DFT results

Compound  System  Theory  Remark  Relative energy (on-surface fluorine taken as zero) [eV]
subsurface interstitial F under the stepped Mo(321) surface  the most weakly bound atom of an adsorbed layer of 5.4 F atoms/nm² (3 per cell), with the others left on the surface, most stable site 2.15 to 4.3 Å deep  rev-vdW-DF2  this method missed its lab check on pure metals  5.85